* monoclinic CrMoB8 [C2/m, no. 12]: PBEsol formation enthalpy -0.3 eV/atom
* orthorhombic LuGd2Ru4Ge4 [Immm, no. 71]: PBE+U formation enthalpy -0.5 eV/atom